1. PbSnSeS, sheet: DFT (r2SCAN) in-plane ⟨Y_2D⟩ 48.51 N/m
2. WS2 in P63/mmc, sheet, 2 layers: DFT (LDA) calculated E_g (direct) 1.869 eV; vs lab value: bulk WS2 (P63/mmc): smallest direct gap 2.0 eV (300 K, A exciton transition energy, exciton binding not added)
3. rhombohedral GeBi₂Te₄ in R3̄m, no. 166, atomically thin sheet, 1L: DFT (LDA) cleavage energy 0.36 J/m²
4. rhombohedral Bi₄Sb₃As in R3m, no. 160: DFT-PBEsol volumetric mass density 8.455 g cm⁻³, mean distance to the closest neighbouring atom 2.916 Å, cell parameter a 8.742 Å, c 11.36 Å, average nearest-neighbor distance around Sb (CN = 6) 3.169 Å, average nearest-neighbor distance around As (CN = 6) 3.166 Å
5. trigonal Mg₆S₂Se₃Te in P3m1, no. 156, neutral magnesium monovacancy (next to 3 Se and 1 Te), supercell of 48 atoms: DFT (r2SCAN) (remark: doubtful: the moment doesn't fit the electron count, so bands are partly filled on this k-mesh) calculated largest energy gap near the Fermi level 2.212 eV, calculated E_LUMO − E_HOMO 0.000 eV
6. tetragonal MgHgS₂ (110) in P4/mmm, no. 123, film thickness 8.0 Å: DFT-PBEsol (remark: doubtful) DOS within ~0.2 eV of E_F 0.114 states/eV per atom
7. triclinic SnGeSi₂O₈ in P1, no. 1: DFT-PBE (remark: doubtful: it includes the strain energy of another functional's geometry) mixing enthalpy with respect to C2 GeSiO₄ and C2 SnSiO₄ -6.333 meV/atom
8. MAX-phase GaMo₂C, tin at the gallium position, (0001) biaxial strain ε_∥ = +1.2% (ordered-cell indexing), 25% Sn: WC DOS within ~0.4 eV of E_F 0.602 states/eV per atom
9. monoclinic InAlZn₂Sc₂O₈ in Cm, no. 8: SevenNet-l3i5 (machine-learned potential) (remark: doubtful: the cell and its end members may not have kept one structure) mixing enthalpy with respect to R3m ScZnInO₄ and R3m ScZnAlO₄ -11.00 meV/atom
10. monoclinic ZrHf₃N₄ (010) in C2/m, no. 12, film thickness 4.8 Å: DFT (r2SCAN) DOS within ~0.2 eV of E_F 0.647 states/eV per atom
11. monoclinic Cs₂O₆BrCl (010) in Cm, no. 8, film thickness 12.8 Å: DFT-PBEsol electron affinity χ 2.32 eV
12. MgSiSb2 in Pna21, (010) surface, 9.0 Å film: DFT-PBE electron affinity χ 4.09 eV
13. orthorhombic Ga₃As₂Sb (010) in Imm2, no. 44, film thickness 12.6 Å: DFT-PBE calculated band gap 0.57 eV
14. C15 V₂Ta, neutral vanadium monovacancy, supercell of 24 atoms, under tantalum-rich conditions: TPSS (remark: doubtful: it includes the strain energy of another functional's geometry) E_f 2.76 eV
15. orthorhombic Mo₂Se₃Te in Pmn2₁, no. 31, neutral tellurium antisite on the selenium site (site 2 of 3), 24-atom supercell, referenced to the pure elements: PBE+D3(BJ) E_f 0.66 eV
16. orthorhombic LiB₂C₄ (010) in Amm2, no. 38, film thickness 7.9 Å: DFT-PBEsol DOS within ~0.2 eV of E_F 0.454 states/eV per atom
17. rhombohedral InBP₂ in R3m, no. 160, germanium at the indium position, 1-in-7 replacement: DFT-PBEsol substitutional energy -0.20 eV
18. hexagonal Ti₃Se₄ in P6₃/m, no. 176, neutral selenium monovacancy (6-fold site), supercell of 28 atoms: LAK DOS within ~0.4 eV of E_F 0.681 states/eV per atom
19. TaWSe4 in C2/m, sheet, 2 layers: PBE+D3(BJ) mean distance to the closest neighbouring atom 2.553 Å, distance between the outermost atomic planes 9.751 Å, mean interlayer distance 6.324 Å
20. CoAgCu2 in P-6m2: MACE-MPA-0 (machine-learned potential) Voigt–Reuss–Hill shear modulus 39.07 GPa, E_VRH 105.4 GPa, elastic modulus C11 191.0 GPa, elastic modulus C12 116.0 GPa, elastic modulus C13 64.70 GPa, elastic modulus C33 185.6 GPa
21. triclinic Sc₈P₃I₃ in P1̄, no. 2: DFT-PBE DOS within ~0.4 eV of E_F 0.817 states/eV per atom
22. W3S5Te in Cm: DFT (LDA) calculated E_g (direct) 1.201 eV
23. hexagonal YSeH in P6̄m2, no. 187, nitrogen at the selenium position, 1-in-8 replacement: DFT-PBEsol (remark: doubtful: the moment doesn't fit the electron count, so bands are partly filled on this k-mesh) cell spin magnetic moment 0.773 μ_B, max. atomic spin moment m_s 0.657 μ_B
24. hcp Y (101̄0) in P6₃/mmc, no. 194, film thickness 12.5 Å: DFT (r2SCAN) DOS within ~0.2 eV of E_F 1.742 states/eV per atom